{"compound": "the reaction HCOO* → HCO* + O* on Rh(111)", "method": "rev-vdW-DF2", "remark": "this method missed its lab check", "intrinsic activation energy of the surface step, from the adsorbed reactant [eV]": 1.15}
{"compound": "am-InGaZnO4", "system": "O vacancy holding one H (charge 0; as H on metal; the missing O was bonded to 2 Ga and 1 Zn; nearest metals Ga at 1.9 Å, Zn at 2.5 Å, Ga at 2.9 Å, Ga at 3.0 Å and In at 3.6 Å)", "method": "HSE06 on r2SCAN geometries", "remark": "not checked against measurements; a learned potential made the glass; this form is never the stable one in HSE06", "root-mean-square width of the entire electron spin resonance spectrum arising from indium, gallium and hydrogen hyperfine interactions [mT]": 88.3, "standard deviation of the full EPR spectrum due to In, Ga and H hyperfine splittings excluding the largest-contributing nucleus [mT]": 4.9, "spin participation number divided by the number of atoms in the cell (N ≈ 170)": 0.031}
{"compound": "pristine molybdenum (110) substrate", "system": "Cl atom (bonded to 3 Mo of the surface; one of 4 alike) of reacted WCl5 (split into ClW (on Mo) and 4 × Cl (on Mo)), areal coverage of 0.89 per square nanometer", "method": "r2SCAN+rVV10", "remark": "other products may be lower", "minimum Cl–Mo bond distance to the substrate [Å]": 2.47, "longest Cl–Mo(surf) bond length [Å]": 2.60, "Δz above the uppermost heavy atom of the adsorbate-free surface [Å]": 2.0}
{"compound": "aqueous cleavage of the Si-Br bond of Si(SiH3)3-Br (a cluster model of silicon after a halogen's etch) by water (helped by NH4⁺)", "system": "plus 3 explicit H2O, etchant conc. 1 M, proceeding associatively", "method": "B3LYP-D4/C-PCM", "remark": "this method missed its lab check", "ΔG at 25 °C from the lower to the upper of the two points defining the ωB97M-V barrier [kJ/mol]": 45.3}
{"compound": "GaN(10-10) clean surface", "system": "reaction Al(CH3)3(g) → Al(CH3)2* + CH3* (dissociative adsorption; Al(CH3)2 goes to the N atom and CH3 to the Ga atom) at two top atoms that surface each other across a trough (bare Ga and bare N), slab model with a 1.32 nm² lateral cell", "method": "transition-state theory on rev-vdW-DF2//r2SCAN+rVV10", "remark": "r2SCAN+rVV10 missed its lab check on barriers", "log10 of the rate constant in s⁻¹ from the adsorbed state at 700 °C": 11.6, "log10 of the rate constant in s⁻¹ from the adsorbed state at 900 °C": 11.7, "log10 of the rate constant in s⁻¹ from the adsorbed state at 1100 °C": 11.7}
{"compound": "polar Pca2₁ Hf0.5Zr0.5O2 containing Ba on 3.12% of cation sites together with compensating O-site vacancies on 1.56% of O sites", "system": "(001) film, +2% epitaxial strain, one Zr16Hf15BaO63 SQS supercell", "method": "HSE06 on r2SCAN+rVV10 geometries", "remark": "not checked against measurements", "theoretical E_gap (counting any defect levels) [eV]": 5.19}
{"compound": "gas-phase reaction Ga(dmae) → Ga + dmae", "system": "dmae: 2-dimethylaminoethoxo", "method": "ωB97M(2)//PBE0-D3(BJ)", "remark": "not checked against measurements", "DH_298 (bond dissociation enthalpy) [kJ/mol]": 438.0}
{"compound": "amorphous SiO2 surface with an OH density of 4.1 nm⁻²", "system": "tetrakis(dimethylamido)hafnium adsorbed on a full inhibitor layer of pivalic acid (bound by tBuCOOH + OH* → C5H9O2* + H2O; 2.8 per nm²), less one molecule per cell,, 1.45 nm² of surface per supercell", "method": "HSE06-D3(BJ)//r2SCAN+rVV10", "remark": "not checked against measurements; one patch of a glass that a learned potential made; the slab has a lower form", "ΔE_ads for the molecularly adsorbed state (negative = stable) [eV]": -1.01}
{"compound": "wurtzite ZnO", "system": "complex of a zinc-site vacancy and a sulfur-on-oxygen substitution, net charge -2 e", "method": "r²SCAN", "remark": "such values missed their lab check", "average change in oxygen 1s binding energy from its perfect-crystal value for 2 atoms 2.6 Å from the defect center (initial-state approximation) [eV]": -1.90, "initial-state chemical shift of the oxygen 1s binding energy for one atom 2.8 Å from the centre of the defect, referenced to the perfect lattice [eV]": -1.73, "initial-state chemical shift of the oxygen 1s binding energy for one atom 5.0 Å from the centre of the defect, referenced to the perfect lattice [eV]": -0.96}
{"compound": "neutral Cr atom interacting with a neutral Zr atom in vacuum", "system": "lowest-energy electronic solution found, head-on encounter, energy as ECM", "method": "scalar-relativistic LDA", "remark": "not checked against measurements", "internuclear separation at closest approach for E = 1000 eV [Å]": 0.580, "internuclear separation at closest approach for E = 3000 eV [Å]": 0.4011}
{"compound": "unmodified HfO2(001) in the monoclinic phase", "system": "ordered monolayer of the amine C10H6F17N (R-NH2 → RNH2*, R = 1H,1H,2H,2H-perfluorodecyl), molecules packed at 2.53 per nm², 2 to a cell", "method": "r2SCAN+rVV10 on rev-vdW-DF2 geometries", "remark": "this kind of calculation missed its lab check; such changes were mostly too negative; includes a rearrangement of the surface", "Φ_coated − Φ_uncoated (step in E_vac at zero band bending) [eV]": -0.76}
{"compound": "TaNi2TeSe", "space_group": "Pnma", "system": "r2SCAN structure, axes b < a < c", "method": "HSE06 + Boltzmann transport with a constant relaxation time", "remark": "the same calculation in r2SCAN missed its lab check on Hall coefficients for a constant mean free path; without dispersion, so weakly bound layers or chains may lie too far apart; a component's sign depends on the scattering that is assumed; so anisotropic that a polycrystal's value can lie far from the mean; numerically unsure, as it hardly conducts in one direction", "ordinary RH (B ∥ a, B → 0, 295 K) [×10⁻¹⁰ m³/C]": -1.32, "ordinary low-field Hall coefficient RH for B ∥ b at 295 K (negative for electrons) [×10⁻¹⁰ m³/C]": -5.59, "295 K low-field ordinary Hall coefficient (B along c, electrons negative, holes positive) [×10⁻¹⁰ m³/C]": 4.44, "directional mean of the ordinary Hall coefficient for ωcτ ≪ 1 at 295 K (RH < 0 for electrons) [×10⁻¹⁰ m³/C]": -0.826}
{"compound": "aqueous conversion of [Zn(C4H4O4)(H2O)5] (octahedral, singlet, ligand bound by 1 carboxyl O) to [Zn(C4H4O4)(H2O)4] (octahedral, singlet, ligand bound by 2 carboxyl O)", "system": "balanced by liquid water; ligand, in any protonation state: succinate", "method": "LC-ωPBE-D3(BJ)/SMD//B3LYP-D4 with no outer waters", "remark": "not checked against measurements", "standard Gibbs free energy change at 25 °C [kJ/mol]": -3.0}
{"compound": "slab model of the monoclinic ZrO2 (110) surface (P21/c, free-standing, 8 cation layers)", "system": "with 3 adsorbed HCl per face in a 39 Å² surface unit cell", "method": "r2SCAN+rVV10", "remark": "not checked against measurements", "average bond length d_avg in cation layer 1 from the surface (mean of both sides of the slab) [Å]": 2.220, "average bond length d_avg in cation layer 2 from the surface (mean of both sides of the slab) [Å]": 2.167, "average bond length d_avg in cation layer 3 from the surface (mean of both sides of the slab) [Å]": 2.146, "average bond length d_avg in cation layer 4 from the surface (mean of both sides of the slab) [Å]": 2.145}
{"compound": "gaseous Ta(CF3)F4", "system": "name: tetrafluoro(trifluoromethyl)tantalum", "method": "ωB97M-V//ωB97X-D3(BJ)", "Ta 5d AO contribution to the excess-electron MO (optimized anion) [%]": 66, "F 2p AO contribution to the excess-electron MO (optimized anion) [%]": 14, "Ta 6s AO contribution to the excess-electron MO (optimized anion) [%]": 12, "contribution from outside the free atoms' occupied shells to the extra electron's orbital in the optimised anion [%]": 6, "root-mean-square radius of the excess electron's orbital at the optimized anion geometry [Å]": 1.5}
{"compound": "180° ferroelectric domain wall lying in the (31-40) plane of wurtzite InN", "system": "IDB* wall with one kink per 3.5 unit cells, moving by kink propagation, +2% biaxial strain in the basal plane", "method": "HSE06 on r2SCAN+rVV10 geometries", "remark": "not checked against measurements; small changes of the gap are unreliable", "theoretical E_gap (of a single domain, on the supercell's k-mesh) [eV]": 0.62, "theoretical E_gap (with the walls, on the supercell's k-mesh) [eV]": 0.64, "valence band edge relative to the single-domain value [eV]": 0.00, "Ec − Ec(single domain) [eV]": 0.02}
{"compound": "gas-phase ion-pair formation e⁻ + BaMe → Ba⁺ + CH3⁻ + e⁻", "method": "r2SCAN-D4//ωB97X-D3(BJ)", "remark": "not checked against measurements", "thermochemical threshold at 0 K [eV]": 7.09}
{"compound": "BaIn2", "space_group": "Imma", "system": "r2SCAN structure, axes a < b < c", "method": "r2SCAN + Boltzmann transport with a constant mean free path", "remark": "not checked against measurements", "orbital magnetoresistance with the field perpendicular to the current (three-axis average, field × mean free path = 100 T nm) [%]": 4.2, "orbital magnetoresistance with the field perpendicular to the current (three-axis average, field × mean free path = 1000 T nm) [%]": 140, "orbital contribution to the longitudinal magnetoresistance at Bλ = 100 T nm, averaged over x, y and z [%]": 2.0, "orbital contribution to the longitudinal magnetoresistance at Bλ = 1000 T nm, averaged over x, y and z [%]": 33}
{"compound": "amorphous In-Ga-Zn oxide (In:Ga:Zn = 2:1:1)", "system": "Zn atom (bonded to 4 O; 3.27 Å from the defect) at an O vacancy holding one H (charge -1; as H on metal; the missing O was bonded to 1 In and 2 Ga; nearest metals Ga at 1.8 Å, In at 2.1 Å, Ga at 2.7 Å, In at 3.2 Å and Zn at 3.3 Å)", "method": "LAK on r2SCAN geometries", "remark": "such values missed their lab check; a learned potential made the glass; it may ionize in a larger cell; metals trap two of the electrons, and in HSE06 such forms are almost never as stable as charge +1; includes a lasting rearrangement of the glass", "⁶⁷Zn NMR quadrupolar coupling parameter C_Q [MHz]": 30.2}
{"compound": "Al3Sc", "space_group": "No. 221", "system": "vacancies created by randomly removing Sc atoms, 2.9 defects per 100 lattice sites, i.e. 12% of the Sc sublattice", "method": "GGA-PBEsol", "shortest Sc–Sc distance [Å]": 4.00, "d_min(Sc–Al) [Å]": 2.82, "shortest Al–Al distance [Å]": 2.74}
{"compound": "C", "space_group": "No. 227", "system": "interstitial hydrogen atom, -1 charge state, 1 × 10²⁰ defects per cm³, at 300 K within the relaxation time approximation, excluding scattering by free carriers", "method": "HSE06 (partly with r2SCAN force constants) + T-matrix and Boltzmann transport", "remark": "the same calculation in r2SCAN missed its lab check on dopants that give free carriers; from a small supercell, whose images affect the defect strongly", "frequency at which the cumulative κL reaches 50% of its total [THz]": 7.4, "phonon mean free path at 50% cumulative thermal conductivity [nm]": 1100}
{"compound": "3-atom W cluster on W(110), with half a layer of O in threefold hollows (2×1)", "system": "minimum-energy geometry found, adsorbate–surface reaction allowed", "method": "r2SCAN+rVV10", "remark": "it reacts with the surface, and a lower structure may well be missing", "shortest W-W bond length in the cluster [Å]": 2.91, "minimum distance to surface O atoms [Å]": 1.81, "overall charge state of the cluster from Bader charge analysis [e]": 3.19, "Hirshfeld-partitioned net spin moment on the supported cluster [μB]": 0.0, "E_adh, frozen free-cluster reference (positive = bound) [eV]": 17.99}
{"compound": "amorphous Si3N4 with surface densities of 4.3 NH2 and 4.3 NH per nm²", "system": "(ethylcyclopentadienyl)(pyrrolyl)ruthenium adsorbed on a full inhibitor layer of acetylacetone (enol) (bound by Hacac + NH2* → C5H7O2* + NH3; 3.4 per nm²), less one molecule per cell,, 1.16 nm² of surface per supercell", "method": "r2SCAN+rVV10", "remark": "not checked against measurements; one patch of a glass that a learned potential made; the slab has a lower form", "ΔE_ads for the molecularly adsorbed state (negative = stable) [eV]": -0.87}
{"compound": "bare CoSi2(111), ending in a Si-Co-Si trilayer", "system": "C atom (bonded to 3 H and C; C-C 1.54 Å) of intact adsorbed AlEt3, coverage 0.91 per nm²", "method": "r2SCAN on r2SCAN+rVV10 geometries", "remark": "at best metastable, as a reacted form is lower", "net Bader charge of the carbon atom in the ground state [e]": -0.06, "QTAIM charge of C in the presence of the core hole, including the hole's charge [e]": -1.12, "number of electrons gained by the adsorbate on core-hole formation from Bader analysis, which overestimates the charge transfer": 0.46}
{"compound": "NH2- and H-passivated Si(100)-2×1 (one of each per dimer, NH2 lining one side of the row and H the other)", "system": "Zr atom (bonded to 4 Cl, and to 2 N of the surface) of intact adsorbed ZrCl4, areal coverage of 0.85 per square nanometer", "method": "r2SCAN ΔSCF on r2SCAN+rVV10 geometries", "remark": "its lab check passed, but had no case like this; its calibration, in a metal, may not carry over; less sure, as electrons probably drifted into a level that the hole pulls down; less sure for a transition metal in a compound", "Zr 3d5/2 XPS binding energy referred to the vacuum level of the surface before adsorption and calibrated to a single measured peak [eV]": 186.28}
{"compound": "MgO", "space_group": "No. 225", "system": "pure shear stress on the (110) plane in the [001] direction", "method": "RPBE", "Cauchy shear stress τ under 1.4% shear deformation [GPa]": 1.94, "Cauchy shear stress τ under 3.5% shear deformation [GPa]": 4.84, "Cauchy shear stress τ under 7% shear deformation [GPa]": 9.66, "Cauchy shear stress τ under 10.5% shear deformation [GPa]": 14.4, "Cauchy shear stress τ under 14% shear deformation [GPa]": 19.2, "Cauchy shear stress τ under 17.5% shear deformation [GPa]": 23.8}
{"compound": "CH3CCH adsorbed on the Si-terminated TaSi2(10-12) surface", "method": "detailed balance with unit sticking on r2SCAN+rVV10//rev-vdW-DF2", "remark": "the same calculation in rev-vdW-DF2 missed its lab check on binding energies", "log₁₀ of the desorption rate coefficient in s⁻¹ at 200 °C": -10.3, "log₁₀ of the desorption rate coefficient in s⁻¹ at 300 °C": -5.4, "log₁₀ of the desorption rate coefficient in s⁻¹ at 400 °C": -2.0}
{"compound": "Si_i in amorphous Ta50N32O18", "system": "seeded in the largest open-volume sites and relaxed, site-averaged", "method": "PBEsol on r2SCAN geometries", "remark": "not checked against measurements; a learned potential made the glass; the glass settled further at some sites", "E_sol (ref. bulk Si) [eV]": 0.23}
{"compound": "(111) surface of TiN with a full oxygen overlayer where the next nitrogen layer would lie and hydrogen on every third oxygen atom", "system": "Xe atom (no bond to the surface) of reacted XeF2 (split into Xe (with no bond to the surface) and 2 × F (on Ti)), areal coverage of 1.08 per square nanometer", "method": "PBEsol ΔSCF on r2SCAN+rVV10 geometries", "remark": "not checked against measurements; an idealized termination; other products may be lower; the hole is probably overscreened in this small cell", "ΔBE(Xe 3d5/2) vs. Xe bonded to 2 F in gas-phase XeF2, after adding the work function Φ of the adsorbate-free surface [eV]": -4.61}
{"compound": "anatase TiO2", "space_group": "I41/amd", "system": "Cu on Ti's site, charge +1, spin 2, about Cs symmetry, nucleus: Cu with 6 O at 1.94 to 2.04 Å, part of the defect and with the most spin", "method": "HSE", "remark": "not checked against measurements; a lower, rearranged state exists", "⁶³Cu NQCC (eQV_zz/h) [MHz]": -10.9, "ηQ": 0.02}
{"compound": "O vacancy in amorphous In–Zn–O with a cation ratio In:Zn of 1:1", "system": "model 7 (162 atoms/cell)", "method": "HSE06 (relaxed in HSE06) + transition-state theory with r2SCAN prefactors", "remark": "a learned potential made the glass; not checked against measurements; corrected for the glass's own relaxation", "Arrhenius Ea of defect diffusivity D, charge +2, 100–400 °C [eV]": 1.35, "log10 of the Arrhenius prefactor of the diffusivity in cm²/s for charge +2 between 100 and 400 °C": -1.4}
{"compound": "adsorbed CH3CH2CH3 on the silicon-terminated (210) surface of HfSi (indexed with b < c < a)", "method": "detailed balance with unit sticking on r2SCAN+rVV10//rev-vdW-DF2", "remark": "the same calculation in rev-vdW-DF2 missed its lab check on binding energies", "log₁₀ of the desorption rate coefficient in s⁻¹ at 200 °C": 10.2, "log₁₀ of the desorption rate coefficient in s⁻¹ at 300 °C": 11.0, "log₁₀ of the desorption rate coefficient in s⁻¹ at 400 °C": 11.6}